{"compound": "HfO2", "space_group": "Pca21", "system": "La on Hf's site next to Ta on Hf's site, charge -1, spin 1/2, about C1 symmetry, nucleus: O with 1 Ta at 2.13 Å and 3 Hf at 2.14 to 2.23 Å, 2.13 Å from the atom with the most spin", "method": "HSE", "remark": "the electron may be partly the host's own", "isotropic ¹⁷O hyperfine constant A_iso [MHz]": -1.20, "A_dip(¹⁷O) (A∥ = A_iso + 2A_dip) [MHz]": -3.81, "e²qQ/h for ¹⁷O [MHz]": -1.41, "quadrupole asymmetry parameter": 0.57, "local spin population from Voronoi analysis [electrons]": 0.035, "Np↑ − Np↓ in the atom's PAW sphere [electrons]": 0.009}